First-principles data

MgCdPbZnSe4 (I-4) (+1% uniaxial strain along [110]) was studied in vdW-DF2, where its atomic volume equals 31.7 A^3/atom. Al4Cu2Ir (#65) was studied in r2SCAN, where its atomic volume equals 14.3 A^3/atom. Cr3V2 (#139) (biaxially strained by -1% in the (110) plane) was studied in MS0, where its atomic volume equals 11.8 A^3/atom. Within HSE12s, Ge3LaPt (#107) (ε_[001] = +3%, uniaxial) is found to have an atomic volume of 20.4 A^3/atom. Within MACE-MPA-0 (machine-learned potential), Ba4Ge3HfO12 (#123) is found to have an atomic volume of 13.1 A^3/atom. Within HSE06, Cu3In2Ni (#164) (biaxially strained by -1.2% in the (10-10) plane) is found to have an atomic volume of 14.5 A^3/atom. Within PBEsol, H2HfS (#107) is found to have an atomic volume of 11.3 A^3/atom. ScNbO4 (C2/m) (+2.4% biaxial strain in the (001) plane) was studied in PBEsol, where its atomic volume equals 14.0 A^3/atom. Within PBEsol, In4As2NP (Cm) (+2% uniaxial strain along [001]) is found to have an atomic volume of 24.0 A^3/atom. Within HSE06, Li2CaPbBr6 (R3) is found to have an atomic volume of 29.3 A^3/atom. Ca6Ni3Pd2Rh (#71) was studied in r2SCAN+rVV10, where its atomic volume equals 19.9 A^3/atom. Sn2Te2S (C2/m) was studied in r2SCAN+rVV10, where its atomic volume equals 28.7 A^3/atom.